Within HSE06, Ni2Se3 (space group Cmcm) is found to have a calculated Eg (direct) of 1.464 eV and a median optical transition energy of 3.402 eV.